| crystal | theory | interfacial energy σ [J/m2] |
|---|---|---|
| AlGaN₂(0001̄) with a V₃Rh overlayer | r2SCAN meta-GGA | 0.85 |
| AlAs(001) with a Sc overlayer | r2SCAN meta-GGA | -1.82 |
| ScAg on AlN(000-1) | r2SCAN meta-GGA | 0.89 |
| VPt2 on 6H-SiC(000-1) | r2SCAN meta-GGA | 1.10 |
| AlGaSb₂(110) with an AuGa₂ overlayer | r2SCAN meta-GGA | 0.51 |
| O-terminated diamond(111) with a ScIr overlayer | r2SCAN meta-GGA | -6.57 |
| CdS(101̄0) with a HfSi₂ overlayer | r2SCAN meta-GGA | -0.57 |
| Si(100) with a ZrSi₂ overlayer, with As segregated at the interface | r2SCAN meta-GGA | 0.87 |